DFT results

Formula; Case; Method; Remark; Result
Si(100)-2×1 slab with one NH2 on every dimer atom on one side of the row and one H on every dimer atom on the other; reaction N-H* + GaMe3 → N-GaMe2* + CH4 (first ligand exchange), cell area 1.18 nm²; HSE06-D3(BJ)//r2SCAN+rVV10 with a ωB97M-V cluster correction; not checked against measurements; "energy change on reactant adsorption (adsorbed minus separated) -1.02 eV; E(separated products) − E(separated reactants) -1.46 eV; relative energy of the adsorbed product state before desorption (separated reactants = 0) -1.64 eV; E_des of the gas-phase product 0.18 eV"
gas-phase reaction Al(Me-amd)(CH3)2 → Al(CH3NC(CH2)NCH3)(CH3) + CH4; Me-amd: N,N'-dimethylacetamidinate; ωB97M(2)//PBE0-D3(BJ); not checked against measurements; ΔrH(298 K) 133.9 kJ/mol